DFT results

At the r2SCAN level, a (001)-oriented Ag2SO3 surface (P2_1/c) (O termination above Ag) shows an azimuthally averaged tensile surface stress of -0.6 N/m.
According to r2SCAN, a (211)-oriented Cu3Y3Sb4 surface (I-43d) (Sb termination above Y, from the bulk band edges) has a valence band maximum below the vacuum level of 4.14 eV.